Calculations on acetylacetone (enol) adsorbed on bare Cu(111) (0.88 nm² cell) with transition-state theory on optB88-vdW//r2SCAN+rVV10 (remark: not checked against measurements) yield a Arrhenius activation energy of molecular desorption (250 °C) of 0.60 eV, a log10 of the rate constant of molecular desorption in s⁻¹ (150 °C) of 9.3, a log10 of the rate constant of molecular desorption in s⁻¹ (250 °C) of 10.7, a log10 of the rate constant of molecular desorption in s⁻¹ (350 °C) of 11.6 and a log10 of the rate constant of molecular desorption in s⁻¹ (450 °C) of 12.2.

Calculations on acetone adsorbed on clean tungsten (110) surface (1.13 nm² periodic slab model) with transition-state theory on rev-vdW-DF2//r2SCAN+rVV10 (remark: this method missed its lab check on desorption; the adsorbed molecule has a nearly broken bond) yield a Arrhenius activation energy of molecular desorption (250 °C) of 1.90 eV, a log10 of the rate constant of molecular desorption in s⁻¹ (150 °C) of -3.9, a log10 of the rate constant of molecular desorption in s⁻¹ (250 °C) of 0.5, a log10 of the rate constant of molecular desorption in s⁻¹ (350 °C) of 3.4 and a log10 of the rate constant of molecular desorption in s⁻¹ (450 °C) of 5.5.

Calculations on tricarbonyl(trimethylenemethane)ruthenium adsorbed on a full inhibitor layer of (dimethylamino)trimethylsilane (bound by SiMe3(NMe2) → SiC5H14N* + ½ H2; 2.0 per nm²) on bare Co(0001) (1.47 nm² cell) with transition-state theory on r2SCAN+rVV10 (remark: not checked against measurements; it binds more strongly between the inhibitors; rates may be too high at low temperature; with estimated vibrations) yield a Arrhenius activation energy of molecular desorption (250 °C) of 0.57 eV, a log10 of the prefactor of molecular desorption in s⁻¹ (250 °C) of 17.6, a log10 of the rate constant of molecular desorption in s⁻¹ (150 °C) of 10.7, a log10 of the rate constant of molecular desorption in s⁻¹ (250 °C) of 12.0 and a log10 of the rate constant of molecular desorption in s⁻¹ (350 °C) of 12.9.

Calculations on trimethylgallium adsorbed on amorphous Al2O3 with 7.2 OH per nm² (1.11 nm² cell) with transition-state theory on optB88-vdW//r2SCAN+rVV10 (remark: not checked against measurements; includes a surface proton's move; one patch of a glass that a learned potential made; the slab has a lower form) yield a Arrhenius activation energy of molecular desorption (250 °C) of 1.11 eV, a log10 of the rate constant of molecular desorption in s⁻¹ (150 °C) of 5.1, a log10 of the rate constant of molecular desorption in s⁻¹ (250 °C) of 7.6, a log10 of the rate constant of molecular desorption in s⁻¹ (350 °C) of 9.4 and a log10 of the rate constant of molecular desorption in s⁻¹ (450 °C) of 10.6.